DFT results

Compound, Symmetry, System, Method, Magnetic moment per atom [Bohr magnetons per atom]
TaCr2SiC4, "P3m1, #156", at 4.5 GPa, HSE12s, 0.62